CaC2-II (C2/c), (010) surface, 4.1 Å film by r2SCAN => conduction band minimum below the vacuum level 2.34 eV
SnSb2Te4 (R-3m), sheet, 2 layers by LDA => conduction band minimum below the vacuum level 4.45 eV
SnGe (R-3m), (11-20) slab, 4.4 Å film, hydrogen-capped by PBE => conduction band minimum below the vacuum level 3.63 eV
diamond cubic Si (Fd-3m), (001) surface, 6.8 Å film, hydrogen-capped by PBEsol => conduction band minimum below the vacuum level 3.68 eV
wurtzite CdS (P63mc), (11-20) surface, 12.6 Å film by PBEsol => conduction band minimum below the vacuum level 4.54 eV [experiment: CdS (P63mc): electron affinity = 4.5 eV (n-type)]
Zn2SeTe (P3m1), (11-20) slab, 8.4 Å film by TPSS => conduction band minimum below the vacuum level 3.56 eV
HfSnO4 (Cmmm), (010) surface, 6.8 Å film by LDA => conduction band minimum below the vacuum level 5.29 eV
I-copper tungsten sulfide, sheet, 2 layers by rev-vdW-DF2 => conduction band minimum below the vacuum level 4.33 eV
CuGaSSe (Cc), (010) surface, 3.8 Å film by PBEsol => conduction band minimum below the vacuum level 3.70 eV
Ga2Se3, (010) film, about 12 Å thick by PBEsol => conduction band minimum below the vacuum level 4.24 eV
monoclinic gallium(III) sulfide (Cc), (010) slab, 13.1 Å film by HSE06@PBE => conduction band minimum below the vacuum level 4.13 eV
cubic strontium fluoride, (311) slab, 10.6 Å film by LDA => conduction band minimum below the vacuum level 1.88 eV
CdHgTe2 (P3m1), (11-20) slab, 4.6 Å film by r2SCAN => conduction band minimum below the vacuum level 3.38 eV
α-platinum dioxide (P6_3mc), sheet, 5 layers by LDA (remark: doubtful) => conduction band minimum below the vacuum level 5.95 eV
In2GaAl2P5 (R3m), (11-20) slab, 6.0 Å film by PBE => conduction band minimum below the vacuum level 4.80 eV
WMoS3Te, sheet by LDA (remark: doubtful) => conduction band minimum below the vacuum level 4.66 eV